First-principles data

Formula	Symmetry	Case	Functional	Remark	Result
layer of SiH adsorbed on the silicon-terminated (10-11) face of hexagonal-phase MoSi<sub>2</sub>	-	1.07 nm² cell	RPBE//rev-vdW-DF2	not checked against measurements	ΔE<sub>f</sub> per adsorbate at 13.1 nm^-2 vs. SiH<sub>4</sub>(g) and H<sub>2</sub>(g), mean 0.19 eV; ΔE<sub>f</sub> per adsorbate at 14.1 nm^-2 vs. SiH<sub>4</sub>(g) and H<sub>2</sub>(g), mean 0.29 eV
c-boron phosphide	-	boron-site molybdenum (Mo<sub>B</sub>), charge -1	PBEsol (partly with r2SCAN force constants) + T-matrix	not checked against measurements; from a small supercell, whose images affect the defect strongly	resonant frequency of phonon–defect scattering 3.6 THz
reaction TiCl4* + SiI3* → TiCl3* + SiClI3* on Si-terminated TiSi(210) (axes b < c < a)	-	-	optB88-vdW//rev-vdW-DF2	this method puts whole depositions too far uphill; an adsorbate has partly split	energy change of the surface reaction, each species adsorbed on its own 0.51 eV
Si dangling bond (backed by two Si and one O) with added Cl near the interface of La-doped HfO2/SiO2 on Si(001)	-	0.4 Å into the Si from interface 4, the lower (001) face of Si against SiO2	HISS	one site in one model; the site was built around H, so may be tight; a lower structure may be missing; not checked against measurements	detachment energy of chlorine as a free atom, with the charge state staying at 0 4.39 eV; BE relative to gas-phase atomic Cl (E<sub>F</sub> − E<sub>V</sub> = 0 in Si, positive = favorable binding) 4.01 eV; binding energy E<sub>b</sub> with respect to a free Cl atom (E<sub>F</sub> at Si mid-gap, E<sub>b</sub> > 0 if bound) 4.39 eV; E<sub>bind</sub> (isolated Cl atom reference, E<sub>F</sub> = E<sub>CBM</sub>(Si), > 0 if bound) 4.39 eV
SrTiO<sub>3</sub>–SrHfO<sub>3</sub> perovskite superlattice with (001) orientation	-	1 and 1 cation planes in turn, stress-free, space group Pc, pseudocubic axes a ≤ b	PBEsol on r2SCAN+rVV10 geometries	not checked against measurements; its symmetry isn't settled	mean Born effective charge Z*<sub>aa</sub> of Sr 2.50 e; average Sr Born charge Z* parallel to b 2.50 e; mean Born effective charge Z*<sub>cc</sub> of Sr 2.60 e; mean Born effective charge Z*<sub>aa</sub> of Ti 6.25 e; average Ti Born charge Z* parallel to b 6.25 e; mean Born effective charge Z*<sub>cc</sub> of Ti 6.09 e
the gas-phase dissociative ionization e⁻ + Al(NEtMe)2 → Al(NEtMe) + NEtMe⁺ (rearranged) + 2 e⁻	-	-	ωB97M-V//ωB97X-D3(BJ)	not checked against measurements	thermochemical threshold at 0 K 6.98 eV
polar orthorhombic (Pca21) HfO2 with Al on 12.5% of the cation sites and compensating vacancies on 3.12% of the O sites, with the dopants filling adjacent cation planes in turn, normal to the polar phase's b axis	-	stress-free, Hf28Al4O62 cell, uniform polarization reversal with oxygen crossing the cation planes, through Pbcm	DFT (LDA)	not checked against measurements	activation barrier for ferroelectric switching 172.6 meV per formula unit; ΔE(reversed − initial), same dopant site occupancy 0.9 meV per formula unit; spontaneous polarisation along c, taken as half the switched charge 74.2 μC/cm2
gas-phase silylation reaction Mo(N(CH<sub>3</sub>)<sub>2</sub>)4 + SiH<sub>4</sub> → Mo(N(CH<sub>3</sub>)<sub>2</sub>)3(SiH<sub>3</sub>) + HN(CH<sub>3</sub>)<sub>2</sub>	-	-	ωB97X-D3(BJ)	-	interatomic distance R(H-N) of the newly created bond in the second product 1.01 Å; H–N Mayer bond order in the second product (new bond) 0.98
HfO<sub>2</sub> (Pca2₁) doped with Ce at 3.12% of the cation sublattice	-	stress-free, one quasi-random Hf31CeO64 cell, uniform polarization reversal with oxygen crossing the cation planes, through Pbcm	DFT (LDA)	not checked against measurements	activation barrier for ferroelectric switching 164.9 meV per formula unit; ΔE(reversed − initial), same dopant site occupancy -0.1 meV per formula unit; spontaneous polarisation along c, taken as half the switched charge 68.1 μC/cm2
a-In-Ga-O (In:Ga = 2:1) containing an H_i defect	-	charge -1, with H bonded to In at 1.78 Å, In at 2.00 Å, and 2.22 Å from the nearest O	DFT (r2SCAN)	a learned potential made the glass; this method's wavenumbers just missed their lab check	highest hydrogen mode frequency, harmonic 1625 cm-1; net Bader charge of H -0.41 e
NH<sub>3</sub>-promoted aqueous hydrolysis of the Si–H bond in a SiH(SiH<sub>3</sub>)<sub>2</sub>-H cluster representing silicon	-	3 further explicit waters, etchant at 1 mol/L, associative path	PBE0-D3(BJ)/SMD//B3LYP-D4	this method missed its lab check	ΔG‡(25 °C, largest rise from reactants or any earlier minimum) 83.7 kJ/mol; base-10 logarithm of the per-bond Eyring rate in s⁻¹ at 25 °C and an etchant concentration of 1 mol L⁻¹ -1.9
gaseous TaEt	-	name: ethyltantalum	ωB97M-V//ωB97X-D3(BJ)	-	Ta 6s contribution to the orbital from which the electron is removed in vertical ionisation 77 %; Ta 5d contribution to the orbital from which the electron is removed in vertical ionisation 18 %; RMS radius of the orbital vacated by vertical ionization 1.9 Å
amorphous SiO2 with 4.1 OH per nm²	-	etch step (*O)SiF3 + H2S(g) → *OH + SiF3(SH)(g) (H2S breaking the last Si-O back bond; once the site has reacted with 2 HF), at the Si that starts bonded to F at 1.56, F at 1.57, F at 1.57 and O at 1.60 Å, whose 1.60 Å bond breaks, 1.45 nm² cell	transition-state theory on HSE06-D3(BJ)//r2SCAN+rVV10 with a ωB97M-V cluster correction	r2SCAN+rVV10 missed its lab check on barriers; one patch of a glass that a learned potential made; one site of one small amorphous model; the surface is metastable, as it has a lower form	decadic logarithm of the barrier-crossing frequency per vacant site in s⁻¹ from the gas at 1 Torr and 25 °C -19.7; decadic logarithm of the barrier-crossing frequency per vacant site in s⁻¹ from the gas at 1 Torr and 250 °C -10.5; decadic logarithm of the barrier-crossing frequency per vacant site in s⁻¹ from the gas at 1 Torr and 600 °C -5.4; log10 of the forward rate constant (s⁻¹) at 25 °C, starting from the adsorbed reactant -16.4; log10 of the forward rate constant (s⁻¹) at 250 °C, starting from the adsorbed reactant -4.5; log10 of the forward rate constant (s⁻¹) at 600 °C, starting from the adsorbed reactant 1.8
a-InGaZnO<sub>4</sub> obtained at a quenching rate of 3 K ps⁻¹	-	Ga atom (neighbours O at 1.81, 1.88 and 1.93 Å; H at 1.53 Å; nearest metal Zn at 2.77 Å; 1.53 Å from the defect) at an O vacancy holding two H (charge 0; as two H on metals; the missing O was bonded to 2 In and 1 Zn; nearest metals In at 2.0 Å, In at 2.1 Å, Zn at 2.2 Å, Ga at 2.9 Å and Zn at 3.3 Å)	HSE06 ΔSCF on r2SCAN geometries	not checked against measurements; a learned potential made the glass	Ga 2p chemical shift in binding energy, referenced to the average of all Ga sites in the defect-free film -0.04 eV
the W2N (fcc metal with ordered N in half of its octahedral holes)(001) / fcc Ir(111) junction	-	listed from the bottom up, matched at 5:15 surface cells, strained by up to 2.1%, each crystal's close-packed rows turned from the last one's by 4°	DFT (r2SCAN)	an idealized interface; a lower structure may exist	net areal charge density σ<sub>Bader</sub> of the lower W<sub>2</sub>N 4.6 e/nm²; net sheet charge density of the upper Ir (Bader partitioning) -4.6 e/nm²
interstitial hydrogen near the interface between amorphous HfO<sub>2</sub> and the underlying amorphous In<sub>3</sub>GaZn<sub>2</sub>O<sub>8</sub>	-	0.1 Å into the amorphous HfO2 from interface 2, bonded to 1 O at charge +1, bonded to 1 Hf + 1 In at charge -1	hybrid DFT (HSE06)	one site in one model; one charge is only metastable; its depth differs with its charge; this method missed its lab check	(+1/-1) charge transition level above the VBM of amorphous In<sub>3</sub>GaZn<sub>2</sub>O<sub>8</sub> 3.31 eV; E<sub>C</sub> − E<sub>t</sub> (+1/-1, a-In<sub>3</sub>GaZn<sub>2</sub>O<sub>8</sub>) -1.05 eV; (+1/-1) charge transition level above the VBM of amorphous HfO<sub>2</sub> 3.27 eV; E<sub>C</sub> − E<sub>t</sub> (+1/-1, a-HfO<sub>2</sub>) 2.28 eV
RuAl	Pm-3m	(201) surface, unreconstructed, vicinal to Al-ended (100), second lowest-energy edge termination in PBEsol at midway chemical potentials, whose least coordinated atom is Al with 8 neighbours, with 0.5 fewer Al atoms per period than the crystal and its terraces would have	LDA on rescaled PBEsol geometries	not checked against measurements	vacuum work function 4.5 eV
amorphous Ga-Zn-O with Ga:Zn = 5:1	-	Ga atom (bonded to 4 O at 1.83 to 1.90 Å), defect-free, quenched sample 1	HSE06 on r2SCAN geometries	such values missed their lab check; a learned potential made the glass	C_Q (e²qQ/h) of ⁷¹Ga 18.1 MHz
clean W(110)	-	surface W atom (bonded to 10 W, and to I of the adsorbate; level with the adsorbate-free surface's top heavy atom; one of 4 alike) beside reacted SiH2I2 (split into SiH2 (on W) and 2 × I (on W)), coverage 0.88 per nm²	r2SCAN ΔSCF on r2SCAN+rVV10 geometries	its lab check passed, but had no case like this; other products may be lower	W 4f7/2 binding energy (referenced to the Fermi level, calibrated to one measured line) 31.19 eV; W 4f7/2 binding energy shift relative to the substrate peak -0.20 eV; W 4f7/2 CLS in the initial-state approximation, relative to the substrate peak -0.04 eV; final-state contribution to the W 4f7/2 core-level shift relative to the substrate peak -0.16 eV
freestanding Hf<sub>0.5</sub>Zr<sub>0.5</sub>O<sub>2</sub> membrane with (100) faces and 6 cation layers, derived from the monoclinic P21/c polymorph	-	Hf and Zr in alternate planes, with 1 × (3 O replaced by 2 N) on each face per 27 Å² cell	r2SCAN on r2SCAN+rVV10 geometries	not checked against measurements	specific surface energy (mean of both faces, relative to the crystal and free NH3 and H2O at 0 K) 4.8 J/m2; energy with respect to the bulk monoclinic (P21/c) phase and isolated NH<sub>3</sub> and H<sub>2</sub>O molecules at 0 K 1364.5 meV per cation; net energy cost per swap of 3 O in the bare film for 2 N, supplied by NH<sub>3</sub> with loss of H<sub>2</sub>O (negative if downhill) 5.043 eV; size of the vacuum-level shift from one face to the other 0.01 eV
Si-O bond hydrolysis (Ti silicate cluster: Si(OH)<sub>3</sub>-OTi(OH)<sub>3</sub>, acid: H<sub>3</sub>O⁺, solvent: water)	-	3 further explicit waters, etchant at 1 mol/L, associative path	LC-ωPBE-D3(BJ)/SMD//B3LYP-D4	this method missed its lab check; the metal has fewer neighbors than in many solids, so may react far more easily than its film; the metal may hold too few waters; forms with a further bridge, which can be much lower, were left out	ΔG‡(25 °C, largest rise from reactants or any earlier minimum) 68.9 kJ/mol; base-10 logarithm of the per-bond Eyring rate in s⁻¹ at 25 °C and an etchant concentration of 1 mol L⁻¹ 0.7
layered hexagonal (held flat) Al0.67Sc0.33N with Y on 8.33% of the cation sites	-	stress-free, one quasi-random Al28Sc16Y4N48 cell	DFT-PBEsol	not checked against measurements	a lattice parameter 3.490 Å; cell length c 4.360 Å
otherwise adsorbate-free Si<sub>0.5</sub>Ge<sub>0.5</sub>(001)-2×1	-	reaction H* + H* → H2(g) (recombinative desorption) at neighbouring atoms of two dimers in one row (Si-H and Si-H), 2.46 nm² cell	r2SCAN+rVV10	one random arrangement of the alloy	zero-point correction to the activation barrier -0.10 eV; difference in zero-point energy between the separated products and the reactant state (products minus reactant) -0.16 eV
bare Pt(111)	-	ordered monolayer of the thiol C8H18S (R-SH → RS* + ½ H2, R = octyl)	rev-vdW-DF2	this kind of calculation missed its lab check	optimal packing density among 3.75, 4.28 and 5 (lowest energy per molecule) 3.75 molecules/nm²